Task: estimate the DFT-HSE06 result for perovskite KZnF3 (Pm-3m).
Answer: calculated minimum vertical gap between the valence and conduction bands 8.20 eV

Task: estimate the r2SCAN+rVV10 result for HfZrC2 (P4/mmm).
Answer: modulus of rigidity 186 GPa and Young's modulus 445 GPa

Task: estimate the DFT-HSE06 result for BaLu2O4 (Pnma).
Answer: calculated minimum vertical gap between the valence and conduction bands 4.71 eV, calculated Eg (with SOC) 4.69 eV, density 8.78 g/cm³ and energy relative to competing phases 0 meV per atom

Q: What does r2SCAN+rVV10 give for YOs2SiC (Cmcm)?
A: The E_f is -0.58 eV/atom.

Task: estimate the DFT-r2SCAN result for Ta6Ga5 (P6_3/mmc).
Answer: total magnetic moment per atom 0.00 μB/atom

Q: What does the study of a defect (r2SCAN, against HSE06's band edges) give for cobalt at an interstitial site in ZnAl2GeN4 (I-42m)?
A: The energy of formation of the defect with the Fermi energy at the gap centre, in the growth limit that favours it is 5.22 eV and the energy to form the interstitial from its elemental reservoir at a mid-gap Fermi level is 4.56 eV.

Task: estimate the DFT-r2SCAN result for a PdCdSb(111) slab (F-43m).
Answer: surface energy per unit area 0.74 J/m2

Q: What does DFT-r2SCAN give for Ba3TiO5 (I4/mcm)?
A: The volume is 17.6 Å³/atom.

Task: estimate the DFT-r2SCAN result for CaGeSe2 (Pm).
Answer: modulus of rigidity 22 GPa and Young's modulus 57 GPa

Task: estimate the DFT-r2SCAN result for the (24-1) surface of La2SnTe (C2/c).
Answer: surface energy per unit area 0.54 J/m2

Task: estimate the the study of adsorption in HSE06 (starting from r2SCAN's structures) result for an AlTaO4(001) slab (Pbcn).
Answer: energy of adsorption of CO from the Heyd–Scuseria–Ernzerhof (HSE06) functional -0.42 eV

Task: estimate the DD-RSH-CAM with spin-orbit coupling result for SbB3O6 (C2).
Answer: calculated bandgap difference (lowest direct − fundamental, DD-RSH-CAM) 0.64 eV